Calculated properties

| Crystal | Space group | System | Method | Remark | Result |
|---|---|---|---|---|---|
| YCuO3 | Pnma | Ca substituting for Y, 1 in 8 | r2SCAN+D3(BJ)-ATM | doubtful: it includes the strain energy of another functional's geometry | ΔE<sub>sub</sub> 3.86 eV |
| IrSiTe | P2<sub>1</sub>/c, #14 | (001) facet, 11.6 Å film | WC | doubtful: it includes the strain energy of another functional's geometry | surface energy σ 1.29 J m⁻² |
| Be<sub>4</sub>RbAs<sub>3</sub> | P4/mmm, #123 | neutral Be self-interstitial (Be<sub>i</sub>), 64-atom cell, from the pure elements | SevenNet-l3i5 (machine-learned potential) | - | E<sub>f</sub> 1.20 eV |
| Zn<sub>3</sub>Pd<sub>2</sub>Sr<sub>2</sub> | C2/m, #12 | (010) facet, 10.3 Å film | r2SCAN+D3(BJ)-ATM | - | E<sub>vac</sub> − E<sub>F</sub> 3.09 eV |
| MoSi<sub>2</sub> | Pnma, #62 | (001) facet, 12.5 Å film | HISS | - | DOS near E<sub>F</sub> (about ±0.2 eV) 0.116 states/eV per atom |
| WSTe | - | Sb atom occupying a Te lattice site (Sb<sub>Te</sub>) in a sheet, 1 in 12 | PBEsol | doubtful | E<sub>vac</sub> − E<sub>F</sub> 4.92 eV |
| InCa<sub>3</sub>NSb<sub>2</sub> | Immm, #71 | neutral Sb on the In site (Sb<sub>In</sub>), 35-atom cell | HSE06 | - | DOS near E<sub>F</sub> (about ±0.4 eV) 0.062 states/eV per atom |
| ordered BaMg<sub>0.5</sub>Zn<sub>1.5</sub>Ga<sub>2</sub> | P-4m2, #115 | neutral Ba self-interstitial (Ba<sub>i</sub>), 30-atom cell | LDA | - | DOS near E<sub>F</sub> (about ±0.4 eV) 0.432 states/eV per atom |
| AlGa<sub>2</sub>N<sub>2</sub>As | Pm, #6 | neutral Al on the Ga site (Al<sub>Ga</sub>) (site 3 of 4), 24-atom cell, from the pure elements | PBEsol | - | E<sub>f</sub> -0.99 eV |
| Mg<sub>15</sub>PTe<sub>16</sub> | R3m, #160 | - | LDA | - | maximum local spin moment 0.254 Bohr magnetons |
| RuTaSi | P2<sub>1</sub>/m, #11 | neutral Ta vacancy (V<sub>Ta</sub>) (next to 7 Ru and 5 Si), 36-atom cell, from the pure elements | r²SCAN | - | E<sub>f</sub> 3.20 eV |
| CsPdTe | C2/m | (010) surface, 6.9 Å film | PBEsol | - | conduction band minimum below the vacuum level 3.33 eV |